Computed values

We ran r2SCAN with HSE06 band edges on the Br_F defect in rutile magnesium fluoride [P42/mnm] (remark: such peaks were too low in GaN) and found that its emission peak energy for radiative electron capture in charge state +1 is 5.73 eV.

We ran HSE06+D3(BJ) on an O dangling bond (backed by two Hf) with F in place of the O near the interface of amorphous HfO2 on monolayer WS2 (1.4 Å into the amorphous HfO2 from interface 2) (remark: one site in one model; not checked against measurements) and found that its passivation reaction energy (negative if exothermic) exchanging atoms with F2 molecules and O2 molecules (Fermi level at mid-gap of monolayer WS2) is -2.48 eV.

When a top Zr atom (originally bonded to 6 F; already out on the surface, 6.4 Å from its lattice site) carrying 1 PEt3 on fluorinated (-111)-oriented slab of monoclinic ZrO2 with 18.0 × 10¹⁴ fluorine atoms per cm² (in a rebuilt form of the surface, 1.33 nm² cell) is calculated with r2SCAN+rVV10 (remark: a state may be metastable; the surface has many rebuilt forms, and lower ones may exist; the surface is metastable, as it has a lower form), the Bader charge on Zr is 2.75 e, the total Bader charge of the ligands is 0.25 e, the displacement of the Zr atom away from the surface is -0.13 angstrom, the smallest bond length linking the zirconium atom to the surface is 2.09 angstrom and the no. of Zr-surface bonds left is 3.

When the gas-phase dissociation MoO2H(iPr-amd)⁻ → MoO2H + iPr-amd⁻ (iPr-amd: N,N'-diisopropylacetamidinato) is calculated with ωB97M-V//ωB97X-D3(BJ) (remark: not checked against measurements), the dissociation energy (T = 0 K) is 3.80 eV.

When one Nb atom on suspended graphene with a V2 defect whose 4 dangling-bond atoms are exchanged alternately for N and O is calculated with HSE06+rVV10 on r2SCAN+rVV10 geometries (remark: the same calculation in r2SCAN+rVV10 missed its lab check), the Eb at the lowest-energy site, relative to the free atom (positive = bound) is 6.33 eV, the transition-state energy relative to the isolated atom, for passage through the sheet is -3.51 eV, the energy of the most strongly bound site measured from the adatom state on the pristine sheet is -5.13 eV and the saddle-point energy for permeation through the sheet, relative to an adatom on the pristine sheet is -2.31 eV.

When gaseous Cu(acac)(NH3) (name: (acetylacetonato)(ammine)copper) is calculated with binary-encounter-Bethe (BEB) theory on G0W0 levels//ωB97X-D3(BJ) (remark: not checked against measurements), the 8 eV total electron ionisation (EI) cross-section is 0.116 Å², the 10 eV total electron ionisation (EI) cross-section is 0.843 Å², the 12 eV total electron ionisation (EI) cross-section is 1.86 Å², the 15 eV total electron ionisation (EI) cross-section is 4.06 Å², the 20 eV total electron ionisation (EI) cross-section is 8.79 Å² and the 30 eV total electron ionisation (EI) cross-section is 15.9 Å².

When one Au atom adsorbed on Si(111) with each topmost Si atom capped by a single Cl is calculated with rev-vdW-DF2 (remark: the same calculation in r2SCAN+rVV10 missed its lab check on metal adatoms; the adatom is metastable, as it's lower once it enters or rearranges the surface), the atomic adsorption energy with respect to the isolated atom (negative means binding) is -0.739 eV.

We ran r2SCAN+rVV10 on a C atom (bonded to 3 H and Hf) of intact adsorbed Hf(MeCp)2Me(OMe) on Al2O3 (amorphous, 7.2 surface OH per nm²) (coverage 0.45 per nm²) (remark: one small patch, and a learned potential made the glass; the surface is metastable, as it has a lower form; a bond of the surface opens) and found that its d_min(C–H) is 1.09 angstrom, its longest C-H bond distance is 1.10 angstrom, its bonded C–Hf distance is 2.30 angstrom and its Δz above the uppermost heavy atom of the adsorbate-free surface is 3.4 angstrom.

We ran r2SCAN+rVV10 on rev-vdW-DF2 geometries on an ordered monolayer of the sulfonic acid C12H26O3S (R-SO3H → RSO3* + ½ H2, R = dodecyl) on pristine Pt(111) (4.28 molecules per nm², 2 per cell) (remark: this kind of calculation missed its lab check; such changes were mostly too negative; includes a rearrangement of the surface) and found that its ΔΦ is -2.67 eV.

When Sn at the Ru(0001)/Ta-terminated WC-type TaN(0001) coincidence interface (one solute atom per 1.01 nm², matched at 16:13 surface cells, rotated by 13.9°, TaN strained by 2.2% and 2.2%) is calculated with RPBE (remark: the same calculation in r2SCAN missed its lab check; an idealized interface, with no sites tried inside the TaN; the conductor would break within itself first), the change in Griffith work of interfacial separation per solute atom (Rice-Wang, negative if embrittling), solute on the TaN fracture surface is -1.66 eV.

When the Os_Ga defect in GaN (gallium nitride) (in its lowest form at each charge) is calculated with DD-r2SCAN (remark: not checked against measurements), the relaxation volume in charge state 0 is 4.1 Å³, the dE_f/dε for biaxial strain in the (001) plane, tension positive, q = 0 is -141 meV/%, the minimum ∂E_form/∂ε over orientations, uniaxial tension along [100] with lateral relaxation, charge state 0 is -67 meV/% and the strain sensitivity of the defect formation energy under [100] uniaxial tensile stress, signed maximum over orientations (q = 0) is -9 meV/%.

When the decomposition of SiH2I2* to SiHI2* + H* over silicon-terminated TaSi2(10-12) with preadsorbed fluorine (15.7 atoms/nm²) (1.53 nm² cell) is calculated with optB88-vdW//rev-vdW-DF2 (remark: the same calculation in rev-vdW-DF2 missed its lab check on clean surfaces' barriers; the layer has a lower arrangement that the search missed; the surface itself rearranges; the layer rearranges into a lower form than its reference; the search may have missed a lower arrangement of the layer; may include a further rebuilding of the surface; it binds differently on the clean surface; the clean surface's value is doubtful), the change in transition-state energy from the clean surface, with both energies relative to the gas is 1.45 eV.

When the gas-phase dissociative ionization e⁻ + Hf(NH2)(NMe2) → Hf(NH2) + NMe2⁺ (rearranged) + 2 e⁻ is calculated with CCSD(T)//ωB97X-D3(BJ) (remark: not checked against measurements), the thermodynamic threshold energy at 0 K is 9.77 eV.

We ran r2SCAN molecular dynamics on the recoil ejection of S from the surface of clean Cu(111) surface after addition of 1.5 S/nm² (kick along the outward normal to the S atom, which has 3 S-Cu bonds to the surface and is outermost, 0.66 nm² cell at 0 K) (remark: this method missed its lab check on differences between elements' cohesive energies; from the kinematics of one elastic head-on hit from behind, so not a sputtering threshold) and found that its minimum incident He ion energy to reach the recoil threshold is 12.4 eV, its minimum incident Ne ion energy to reach the recoil threshold is 5.14 eV, its minimum incident Ar ion energy to reach the recoil threshold is 4.93 eV, its minimum incident Kr ion energy to reach the recoil threshold is 6.09 eV, its minimum incident Xe ion energy to reach the recoil threshold is 7.73 eV and its critical electron-beam energy for recoil ejection is 66.8 keV.

We ran ωB97X-D3(BJ) on the vapor-phase ligand metathesis of WF6 with GeH4 giving WHF5 and GeH3F and found that its length of the reacting W–F bond in the first reactant is 1.84 angstrom, its Mayer bond order (MBO) of the reactive W–F bond in the first reactant is 1.09, its Hirshfeld stockholder charge of the first reactant's tungsten atom is 0.99 e, its second reactant's reacting Ge–H bond length is 1.53 angstrom, its MBO(Ge–H) for the reacting bond in the second reactant is 0.96 and its Hirshfeld charge on Ge in the second reactant is 0.24 e.

We ran a mean-field microkinetic model on rev-vdW-DF2 (worse than guessing on published processes) on thermal ALD of Co on Co(0001) from Co(iPr-amd)2, then O2, then NH3 (doses: 10 Pa for 2 s then 100 Pa for 10 s then 100 Pa for 10 s, with 5 s purges, iPr-amd: N,N'-diisopropylacetamidinate) (remark: this model missed its lab check; may miss an oxide, with no Hubbard U; the precursor already loosens a ligand as it lands; the model has no sink for the precursor's carbon, so any that stays limits growth; saturation is unsure, as dense layers rebuild the surface; no growth of Co, with solid Co3O4 favoured; that may be false, as this functional puts deposition too far uphill) and found that its net Co gain per ALD cycle at a substrate temperature of 100 °C is 0.00 atoms/nm² and its net Co gain per ALD cycle at a substrate temperature of 200 °C is 0.00 atoms/nm².

When the encounter complex for gas-phase conversion of AlF3 and SiH(CH3)3 into AlHF2 and SiF(CH3)3 by ligand exchange (singlet) is calculated with r2SCAN-D4//ωB97X-D3(BJ) (remark: not checked against measurements), the enthalpy relative to the separated reactants at 298 K is -72.7 kJ/mol.

When a nearest-neighbor Mg_In–Mg_In pair in cubic indium oxide (charge 0, on the In site with 6 O at 2.13 to 2.23 Å, atom: Mg with 6 O at 2.04 to 2.12 Å, part of the defect) is calculated with r2SCAN ΔSCF (remark: such values missed their lab check, which had only other elements; the frozen core may make Mg's shifts 10 to 20% too large), the Mg 2p binding energy minus that of magnesium substituting for indium in charge state -1 is 0.38 eV, the Mg 2p initial-state CLS vs. Mg_In (q = -1) is 0.37 eV and the final-state component of the Mg 2p CLS (vs. Mg_In with q = -1) is 0.01 eV.

We ran r2SCAN+rVV10 on initially bare tetragonal SrTiO3(001), TiO2-ended, after replacing 0.8 O per nm² by 2 F each (1.21 nm² cell) (remark: from a provisional projection) and found that its average Sr-O back-bond ICOHP before surface modification (bonds that stay intact, surface Sr that receives 1 added F) is -0.57 eV and its mean ICOHP of the intact Sr–O back bonds after modification, for surface Sr bonded to 1 added F is -0.58 eV.

When the Mn_Sn defect in rutile tin dioxide (charge -1, spin 2, about C2h symmetry, nucleus: Sn with 6 O at 2.01 to 2.09 Å, 3.16 Å from the atom with the most spin, mean of 2 alike) is calculated with PBEsol on HSE06 geometries, the ∫(ρ↑ − ρ↓) dV over the atom's Voronoi cell is 0.007 electrons.

We ran r2SCAN+rVV10 on hydroxylated bixbyite Y2O3(111), with 3.1 bridging OH per nm², after replacing 2.1 OH per nm² by Br (1.94 nm² cell) and found that its energy of the highest occupied electronic state in the slab's upper half, with the vacuum level at zero is -6.53 eV and its CBM of the slab's upper half vs. vacuum is -2.03 eV.

We ran r2SCAN+rVV10 on Hf0.5Zr0.5O2 in the polar orthorhombic Pca2_1 structure with Se substituted on 3.12% of the anion sites (stress-free, one quasi-random Hf16Zr16O62Se2 cell, uniform polarization reversal with the polar and spacer layers swapping roles) (remark: not checked against measurements) and found that its polarization reversal barrier is 108.4 meV per formula unit, its end-point energy difference of the switching path (final minus initial) at fixed dopant arrangement is 49.7 meV per formula unit and its spontaneous polarisation along c, taken as half the switched charge is 58.4 μC cm⁻².

We ran PBEsol on HSE06 geometries on S on O's site next to Zn on Ga's site in β-Ga2O3 [C2/m] (charge 0, spin 1/2, on the Ga site with 4 O at a mean 1.84 Å and the O site with 3 Ga at a mean 1.91 Å, about Cs symmetry, nucleus: O with 3 Ga at 1.84 to 1.95 Å, 2.89 Å from the atom with the most spin, mean of 2 alike) (remark: this charge is never the stable one) and found that its isotropic ¹⁷O hyperfine constant A_iso is -10.7 MHz, its anisotropic ¹⁷O hyperfine coupling constant b (A∥ = a + 2b) is -8.93 MHz, its ¹⁷O nuclear quadrupole coupling e²Qq/h is 4.88 MHz and its ∫(ρ↑ − ρ↓) dV over the atom's Voronoi cell is 0.056 electrons.

When the H2O2* → 2 OH* step on Mo(110) bearing an adlayer of 3.6 PF3/nm² (1.12 nm² cell) is calculated with optB88-vdW//rev-vdW-DF2 (remark: the same calculation in rev-vdW-DF2 missed its lab check on clean surfaces' barriers; a lower path, on which other bonds change too, may exist; no saddle, as the path falls straight to the products; a reactant or product has no intact minimum), the energy of the highest point on the proposed reaction path with respect to the isolated adsorbed products is 5.61 eV and the E_max(proposed path) − E(gas-phase reactant) is -1.06 eV.